Computed values

Task: estimate the VASP (PBEsol) result for the ScAl (B2) phase at Al richness 0.8.
Answer: percentage of {100} facets 16.3 %, average work function Φ_avg 3.67 eV, scatter in the work function φ 372 meV and average of the surface stress 1.18 N/m

Q: What does PBE surface energies in the Wulff construction give for the CuZn (B2) phase at Zn richness 0.7?
A: The percentage of {100} facets is 15.2 % and the area fraction of the dominant facets is 41.6 %.

Q: What does PBE surface energies in the Wulff construction give for the PtIn2 (C1) phase at In richness 0.8?
A: The percentage of {100} facets is 0.738 %.

Q: What does our DFT code (PBE, five facets) give for the RhMg (B2) phase at Mg richness 0.8?
A: The percentage of {100} facets is 100 %, the average work function Φ_avg is 3.05 eV and the average of the surface stress is -0.0738 N/m.